DFT results

At the DFT-r2SCAN level, an oxygen–hafnium divacancy (V_O–V_Hf) in orthorhombic HfO2 [Pca2_1, orthorhombic] (remark: the host may rearrange around v_Hf–v_O(+1); the host may rearrange around v_Hf–v_O(0)) shows a transition level above valence band (+1/0) of 0.65 eV.